{"compound": "ordered Ba3.5Sr0.5Pb3TiO12", "space_group": "R3, rhombohedral", "method": "hybrid DFT (HSE06)", "calculated band gap [eV]": 1.9}